L12 ScAl3 in Pm-3m, (111) surface by r2SCAN => specific surface energy 1.35 J/m²
hafnium tin selenide (HfSnSe3) in Pnma, No. 62 by r2SCAN+rVV10 => crystallographic density Dx 6.61 g cm⁻³, energy relative to competing phases 1 meV atom⁻¹, cohesive energy of the solid 4.77 eV atom⁻¹
silver indium sulfide (AgInS2) in Pna21, No. 33 by r2SCAN+rVV10 => total magnetic moment per atom 0.00 μB per atom
P in C2/m, No. 12 by the Bethe-Salpeter equation for an X-ray absorption spectrum (on r2SCAN's bands) (remark: at one of P's 3 sites) => BSE-calculated cross-section σ at the first peak of the phosphorus K-edge NEXAFS spectrum 0.76 Mb
Ag2CdSnSe2S2 in C2, temperature: 300 by Boltzmann equation in the hybrid HSE06 => directionally averaged HSE06 κL at room temperature 0.943 W/(m·K), phonon thermal conductivity κph in the direction where it is lowest, from the Boltzmann equation with HSE06 at room temperature 0.81 W/(m·K), κL,max/κL,min at room temperature (HSE06, BTE) 1.29, HSE06 average phonon linewidth-to-frequency ratio at room temperature 5.1 %, coherence fraction κC/κL at room temperature (HSE06, BTE) 10.19 %
cesium potassium telluride (CsKTe) in P4/nmm, No. 129 by AMSET without the carriers' screening of phonons (r2SCAN's bands fitted to HSE06's, with spin-orbit coupling) => hole mobility at 600 K (AMSET) 1 cm2/V·s, (S²σ)_max for hole doping (AMSET, T = 600 K) 0.9 μW/(cm K²), AMSET thermopower at 600 K for 10¹⁹ cm⁻³ hole doping 431 μV/K, peak p-type ZT at 600 K with an assumed lattice thermal conductivity 0.05, AMSET-calculated p-type mobility at 600 K along the axis with the second-highest mobility 1 cm2/V·s, polar optical phonon scattering rate of holes in the pure crystal at 600 K 913.3 per ps
La3S4 in I-43d by r2SCAN => ρ(300 K) for 8 nm × 8 nm wire (r2SCAN, SOC-corrected where applicable) 381.2 micro-ohm cm, Drude relaxation time at room temperature (r2SCAN, with any spin-orbit correction) 3.1 fs, r2SCAN Ziman electron-phonon resistivity at 77 K, SOC-corrected where applicable 67.15 micro-ohm cm, r2SCAN plasma energy including any spin-orbit correction 2.11 eV, temperature coefficient of the phonon-limited resistivity at room temperature (r2SCAN, with any spin-orbit correction) 0.352 % per K, resistivity along the most resistive direction divided by that along the least resistive (r²SCAN, any spin-orbit correction included) 1.00
Ta-Ni-Pt compound TaNiPt2 in Pmmn, No. 59 by r2SCAN => atomic volume 14.5 A^3/atom